| Formula | Space group | System | Theory | Remark | Surface energy [J/m²] | observed |
|---|---|---|---|---|---|---|
| ε-cobalt monosilicide | - | (001)-oriented surface, t_film = 8.8 Å | DFT (PBE) | doubtful: it includes the strain energy of another functional's geometry | 1.87 | - |
| CoSr2H6 | Fm-3m | (111)-oriented surface, t_film = 8.6 Å | DFT-LDA | doubtful: it includes the strain energy of another functional's geometry | 0.73 | - |
| β-nickel monoaluminide | - | (110)-oriented surface, t_film = 16.4 Å | MEAM (force field) | - | 1.65 | - |
| NaK2Cl3 | I4/mmm | (110)-oriented surface, t_film = 12.4 Å | DFT (PBE) | - | 0.09 | - |
| TiO2 | P3121 | (10-11) surface, 7.8 Å film | r2SCAN meta-GGA | doubtful: it includes the strain energy of another functional's geometry | 0.30 | TiO2 (rutile, P42/mnm): mean surface energy 2.2 J/m² (calorimetry) |
| MgCaC2N4 | C2/m | (010)-oriented surface, t_film = 5.2 Å | PET-OMAD-S (machine-learned potential) | - | 0.71 | - |
| W3GeSi5 | Fmm2 | (010)-oriented surface, t_film = 13.8 Å | DFT (PBE) | - | 2.32 | - |
| WTiO4 | I-4m2 | (100) surface, 7.8 Å film | DFT (PBE) | doubtful: it includes the strain energy of another functional's geometry | 0.74 | - |
| Zr2CN | P4/mmm | (110)-oriented surface, t_film = 6.9 Å | PET-MAD-S 1.6 (machine-learned potential) | - | 1.70 | - |
| tr3-calcium disilicide | - | (10-11)-oriented surface, t_film = 12.9 Å | DFT (PBE) | doubtful: it includes the strain energy of another functional's geometry | 0.93 | - |
| E-phase NiTiSi | - | (001)-oriented surface, t_film = 13.9 Å | PET-OMat-S (machine-learned potential) | - | 2.40 | - |
| LiI | P63mc | (10-10) surface, 11.9 Å film | PBE+D2 | doubtful: it includes the strain energy of another functional's geometry | 0.23 | - |
| NiTiGeSi | Pmn21 | (100)-oriented surface, t_film = 5.8 Å | DFT (PBE) | - | 1.18 | - |
| AlInO3 | P63/mmc | (10-10)-oriented surface, t_film = 11.3 Å | DFT (PBEsol) | - | 1.08 | - |
| InAl3AsSb3 | R3m | (11-20)-oriented surface, t_film = 4.3 Å | r2SCAN meta-GGA | - | 0.78 | - |
| indium arsenide (InAs) | Pa-3 | (001)-oriented surface, t_film = 7.4 Å | PET-OMat-S+D3(BJ) (machine-learned potential) | doubtful: the cells may differ in a second way, such as a distortion that only some of them made, so their differences needn't come from the stated change | 0.49 | InAs (F-43m): surface energy 0.43 J/m² (single crystal, (110) face, indentation) |